[DFT (r2SCAN)] NaNd(SeO4)2 in No. 119: hole mass (in the ab plane) = 3.8 m_e, hole mass (along c) = 8.9 m_e
[r2SCAN+rVV10] TcC4H6S4 in C2/m: hole mass (at 5° from c) = 3.4 m_e, hole mass (along b) = 7.2 m_e, hole mass (at 5° from the normal to the bc plane) = 12 m_e
[r2SCAN+rVV10] KGaGeSe3 in No. 63: hole mass (along c) = 0.18 m_e, hole mass (along a) = 0.42 m_e, hole mass (along b) = 0.90 m_e
[r2SCAN+rVV10] KIn2NpI6 in No. 146: hole mass (in the ab plane) = 1.4 m_e, hole mass (along c) = 3.2 m_e
[r2SCAN+rVV10] difluorophenol in No. 19: hole mass (along a) = 7.6 m_e, hole mass (along b) = 7.8 m_e, hole mass (along c) = 24 m_e
[DFT (r2SCAN)] La3AuGeS7 in No. 173: hole mass (in the ab plane) = 4.0 m_e, hole mass (along c) = 0.43 m_e
[DFT (r2SCAN)] NaAuS3 in No. 15: hole mass (at 8° from a) = 0.62 m_e, hole mass (at 8° from the normal to the ab plane) = 1.9 m_e, hole mass (along b) = 4.5 m_e
[r2SCAN+U] NaCrSi2O6 in No. 15: hole mass (along b) = 3.4 m_e, hole mass (at 17° from the normal to the ab plane) = 4.9 m_e, hole mass (at 17° from a) = 10 m_e
[r2SCAN+rVV10] C30H38S12 in No. 2: hole mass (at 2° from a) = 3.2 m_e, hole mass (at 4° from b) = 15 m_e
[DFT (r2SCAN)] AgScCr2O8 in No. 119: hole mass (in the ab plane) = 2.9 m_e, hole mass (along c) = 2.6 m_e
[DFT (r2SCAN)] Cs2K3TlF6 in No. 12: hole mass (along b) = 2.9 m_e, hole mass (at 4° from c) = 24 m_e
[DFT (r2SCAN)] La6PuO12 in No. 148: hole mass (in the ab plane) = 36 m_e, hole mass (along c) = 23 m_e
[r2SCAN+rVV10] C15H17FN2O5 in P21: hole mass (along b) = 4.1 m_e, hole mass (along a) = 13 m_e
[DFT (r2SCAN)] BaRuV2O8 in No. 147: hole mass (in the ab plane) = 9.1 m_e
[DFT (r2SCAN)] PtAlTaO6 in No. 102: hole mass (in the ab plane) = 2.0 m_e, hole mass (along c) = 22 m_e
[r2SCAN+rVV10] C8H5F in P21/c: hole mass (at 10° from [101]) = 4.2 m_e, hole mass (along b) = 5.0 m_e, hole mass (at 23° from [10−1]) = 12 m_e
[r2SCAN+rVV10] BaCeS3 in Pnma: hole mass (along c) = 2.6 m_e, hole mass (along b) = 2.8 m_e, hole mass (along a) = 2.8 m_e
[r2SCAN+U+rVV10] dipotassium hexachlorotungstate in No. 12: hole mass (at 24° from the normal to the bc plane) = 2.3 m_e, hole mass (along b) = 5.1 m_e, hole mass (at 24° from c) = 5.9 m_e
[DFT (r2SCAN)] AgPS3 in No. 12: hole mass (at 23° from the normal to the ab plane) = 1.1 m_e, hole mass (at 23° from a) = 3.1 m_e, hole mass (along b) = 4.2 m_e
[DFT (r2SCAN)] RbTmO2 in No. 166: hole mass (in the ab plane) = 1.7 m_e, hole mass (along c) = 3.3 m_e
[DFT (r2SCAN)] Na5SiP3 in No. 14: hole mass (at 7° from the normal to the ab plane) = 1.2 m_e, hole mass (along b) = 3.5 m_e, hole mass (at 7° from a) = 4.3 m_e
[DFT (r2SCAN)] YMgB5O10 in No. 14: hole mass (along a) = 12 m_e, hole mass (along b) = 14 m_e, hole mass (normal to the ab plane) = 22 m_e
[r2SCAN+rVV10] Tl2AuAsBr6 in No. 1: hole mass (at 9° from [110]) = 0.46 m_e, hole mass (at 11° from [101]) = 1.7 m_e, hole mass (at 14° from [011]) = 3.9 m_e
[r2SCAN+U] ferric selenate in No. 148: hole mass (in the ab plane) = 22 m_e, hole mass (along c) = 32 m_e